Computed values

- Ga3AlN4 in P-43m, no. 215, (110) biaxial strain, ε∥ = +3%, ε⊥ = 0: DFT-LDA mean distance to the nearest neighbour 1.935 Å, shortest distance from Ga to its first shell of neighbours 1.960 Å, longest distance from Ga to its first shell of neighbours 1.982 Å
- inverse perovskite Sr3SnO, -3% uniaxial deformation along [110], cell otherwise fixed: DFT (PBE) mean distance to the nearest neighbour 2.759 Å, shortest distance from Sr to its first shell of neighbours 2.551 Å, longest distance from Sr to its first shell of neighbours 2.590 Å
- Chevrel-phase Mo6SnS8, (10-10) biaxial strain, ε∥ = +1.6%, ε⊥ = 0: DFT (PBEsol) mean distance to the nearest neighbour 2.431 Å, shortest distance from Mo to its first shell of neighbours 2.383 Å, longest distance from Mo to its first shell of neighbours 2.757 Å
- Ga2AlPAs2 in Cm, +2% biaxial strain in the (001) plane, other dimensions held: DFT (PBEsol) mean distance to the nearest neighbour 2.421 Å, shortest distance from Ga to its first shell of neighbours 2.379 Å, longest distance from Ga to its first shell of neighbours 2.495 Å
- Fe2Ni5 in C2/m, no. 12, (001) biaxial strain, ε∥ = +4.5%, ε⊥ = 0: DFT (PBEsol) mean distance to the nearest neighbour 2.488 Å, shortest distance from Ni to its first shell of neighbours 2.460 Å, longest distance from Ni to its first shell of neighbours 2.579 Å
- ScTaCl8 in P2, no. 3, (001) biaxial strain, ε∥ = +2%, ε⊥ = 0: PBE+D3(BJ) mean distance to the nearest neighbour 2.343 Å, shortest distance from Cl to its first shell of neighbours 2.263 Å, longest distance from Cl to its first shell of neighbours 2.561 Å
- In4N3Cl3, two-dimensional crystal: DFT-LDA mean distance to the nearest neighbour 2.205 Å, height between the outermost atoms 5.978 Å, lattice constant a 3.424 Å, lattice constant b 17.40 Å, mean distance from the In site to its first shell of neighbours 2.206 Å
- TaSbO5 in Pm, no. 6, (001) biaxial strain, ε∥ = -4.5%, ε⊥ = 0: DFT (PBEsol) mean distance to the nearest neighbour 1.906 Å, shortest distance from Ta to its first shell of neighbours 1.901 Å, longest distance from Ta to its first shell of neighbours 2.181 Å
- AlInGa2As4 in P-4m2, no. 115, -2.25% uniaxial deformation along [110], cell otherwise fixed: DFT (PBEsol) mean distance to the nearest neighbour 2.469 Å, shortest distance from As to its first shell of neighbours 2.452 Å, longest distance from As to its first shell of neighbours 2.583 Å
- Pt3PdSi4 in Pm, -2.4% biaxial strain in the (001) plane, other dimensions held: DFT (PBE) mean distance to the nearest neighbour 2.422 Å, shortest distance from Pd to its first shell of neighbours 2.422 Å, longest distance from Pd to its first shell of neighbours 2.881 Å
- PbO, two-dimensional crystal, in-plane strain: +1%, biaxial: DFT (PBEsol) mean distance to the nearest neighbour 2.327 Å, height between the outermost atoms 2.365 Å, shortest distance from O to its first shell of neighbours 2.327 Å, longest distance from O to its first shell of neighbours 2.327 Å
- ZnPb2SnO5 in P3m1, no. 156, (0001) biaxial strain, ε∥ = +1.6%, ε⊥ = 0: rev-vdW-DF2 mean distance to the nearest neighbour 2.174 Å, shortest distance from Sn to its first shell of neighbours 2.153 Å, longest distance from Sn to its first shell of neighbours 2.212 Å